Simulation summary

An Y-on-Hf substitution next to an Al-on-Si substitution (Y_{Hf}–Al_{Si}) in hafnium silicate [I41/amd, no. 141] (charge -1, spin 1/2, about Cs symmetry, nucleus: Si with 4 O at 1.62 to 1.63 Å, 3.49 Å from the atom with the most spin, mean of 2 alike) was studied in PBEsol on HSE06 geometries, where its local spin population from Voronoi analysis equals 0.000 electrons.

Within r2SCAN ΔSCF on r2SCAN+rVV10 geometries, a Cl atom (in ClMoO2; bonded to Mo) of the adsorbed product of the step MoO2Cl2 → MoO2Cl* + Cl* on bare InAs (110) substrate (at a coverage of 0.64/nm²) (remark: not checked against measurements; the product may have lower forms) is found to have an initial-state contribution to the chlorine 2p3/2 chemical shift from chlorine bonded to molybdenum in MoO2Cl2 vapour of -0.24 eV.

An Os-on-Ni substitution (Os_{Ni}) in Al3Ni2 [P-3m1, no. 164] was studied in optB86b-vdW on r2SCAN geometries (remark: not checked against measurements), where its heat of solution of osmium (references: bulk Os and bulk Ni) equals 1.05 eV.

a free-standing (111) slab of polar orthorhombic (Pca21) ZrO2 with 5 cation layers (polar axis [001], F-substituted surfaces, 4 O per 46 Å² on each face exchanged for 2 F apiece) was studied in PBEsol on r2SCAN+rVV10 geometries (remark: not checked against measurements; includes the effect of the field from its faces' net charge), where its slab excess energy over the bulk crystal and isolated HF and H2O at 0 K, divided by the combined area of both faces equals -0.968 J/m^2 and its formation energy relative to bulk monoclinic P21/c and gas-phase HF and H2O at 0 K equals -224.3 meV per cation.

the reaction MoH2Cp2* → MoHCp2* + H* on Mo(321) precovered with 1.8 (Cp) per nm² (in-plane cell area 1.67 nm²) was studied in optB88-vdW//rev-vdW-DF2 (remark: the same calculation in rev-vdW-DF2 missed its lab check on clean surfaces' barriers), where its transition-state destabilization relative to the clean surface, both energies referenced to the gas (positive = less stable) equals 1.06 eV.

A vanadium-on-Al substitution in rhombohedral lanthanum aluminate (total spin moment of 2 μB in the 0 charge state and 3 μB in the -1 charge state) was studied in hybrid DFT (HSE06) (remark: such energies were too low in their lab check), where its vertical transition energy for radiative electron capture, initial charge state 0 equals 0.19 eV, its vertical optical transition energy for electron ionization at q = -1 equals 2.16 eV, its vertical emission energy for recombination of a valence band hole with the defect in charge state -1 equals 3.30 eV and its vertical absorption energy for exciting a valence band electron to the defect at charge 0 equals 5.28 eV.

N on O's site near the interface of Al2O3 on Al0.25Ga0.75N(0001) (1.0 Å into the amorphous Al2O3 from interface 1, the Ga face, (0001), of Al0.25Ga0.75N against Al2O3, at a site bonded to 2 Al + 1 Ga) was studied in hybrid DFT (HSE06) (remark: one site in one model; the glass itself may hold the carrier; a nearby site is lower; a lower state of another sort isn't counted; includes a wider rearrangement of the stack; not converged with the cell's size; this method missed its lab check), where its energy of the +4/+3 transition level relative to the valence-band edge of Al0.25Ga0.75N equals 0.46 eV, its depth of the (+4/+3) level below the Al0.25Ga0.75N conduction band minimum equals 3.26 eV, its Fermi level above the amorphous Al2O3 VBM at which charge states +4 and +3 have equal formation energy equals 0.77 eV, its trap depth below the conduction band of amorphous Al2O3, +4/+3 transition equals 4.67 eV, its energy of the +3/+2 transition level relative to the valence-band edge of Al0.25Ga0.75N equals 0.66 eV and its depth of the (+3/+2) level below the Al0.25Ga0.75N conduction band minimum equals 3.05 eV.

Within r2SCAN+rVV10, perovskite (SrTiO3)_8 containing 6 Sr-site Ba and 6 Ti-site Hf (single SQS, zero stress, space group Cm, pseudocubic a ≤ b ≤ c) (remark: not checked against measurements) is found to have a lattice parameter a of 4.099 angstrom, a lattice parameter b of 4.099 angstrom, a lattice constant c of 4.127 angstrom, a V/Z of 69.34 Å^3 and a mean angle subtended at a shared anion by adjacent octahedral cations of 171.8 deg.